Computed values

| formula | symmetry | case | functional | remark | activation energy of diffusion at a fixed vacancy concentration [eV] |
|---|---|---|---|---|---|
| V$_{2}$AlC | P6$_{3}$/mmc | La diffusion by exchange with a vacancy, Al-site substitutional–vacancy pair, vacancy also on the Al site | RPBE on r2SCAN geometries | the same calculation in r2SCAN missed its lab check; may not be converged with the cell's size | 0.01 |
| TaN | P-6m2 | Sn migration by the vacancy mechanism, on N's site, paired with a vacancy of N | r²SCAN | this method missed its lab check; may not be converged with the cell's size; a structure wasn't relaxed in its final electronic state | 3.98 |
| MoN | Pnma | Zr diffusion by exchange with a vacancy, on the Mo site, paired with a V_Mo, axes b < c < a | r²SCAN | this method missed its lab check; the perfect host can distort, which makes this less sure; a structure wasn't relaxed in its final electronic state | 2.53 |
| Ni3Si | Pm-3m | Li migration by the vacancy mechanism, on Ni's site, paired with a vacancy of Ni | PBEsol on r2SCAN geometries | the same calculation in r2SCAN missed its lab check; an upper bound | 0.99 |
| IrAl | Pm-3m | Cr migration by the vacancy mechanism, on Ir's site, paired with a vacancy of Ir | optB86b-vdW on r2SCAN geometries | the same calculation in r2SCAN missed its lab check; an upper bound | 4.69 |
| VN | P-6m2 | Rh diffusion by exchange with a vacancy, V-site substitutional–vacancy pair, vacancy also on the V site | optB86b-vdW on r2SCAN geometries | the same calculation in r2SCAN missed its lab check | 2.28 |
| Ru$_{2}$Al$_{3}$ | I4/mmm | Ge diffusion by exchange with a vacancy, Al-site substitutional–vacancy pair, vacancy also on the Al site | PBEsol on r2SCAN geometries | the same calculation in r2SCAN missed its lab check; an upper bound | 0.77 |
| NiSi2 | Fm-3m | Cu migration by the vacancy mechanism, on Si's site, paired with a vacancy of Si | PBEsol on r2SCAN geometries | the same calculation in r2SCAN missed its lab check | 1.75 |
| MoC | P-6m2 | Y diffusion by exchange with a vacancy, Mo-site substitutional–vacancy pair, vacancy also on the Mo site | RPBE on r2SCAN geometries | the same calculation in r2SCAN missed its lab check | 2.21 |
| ZrSi$_{2}$ | Cmcm | In diffusion by exchange with a vacancy, Si-site substitution with a V_Si partner, c < a < b setting | RPBE on r2SCAN geometries | the same calculation in r2SCAN missed its lab check | 1.03 |
| RuTi | Pm-3m | K migration by the vacancy mechanism, on Ti's site, paired with a vacancy of Ti | PBEsol on r2SCAN geometries | the same calculation in r2SCAN missed its lab check; may not be converged with the cell's size; an upper bound | 2.69 |
| Ti$_{2}$CN | I4$_{1}$/amd | Mn diffusion by exchange with a vacancy, ordered alloy, substitutional on the Ti site, paired with a Ti vacancy | PBEsol on r2SCAN geometries | the same calculation in r2SCAN missed its lab check | 3.76 |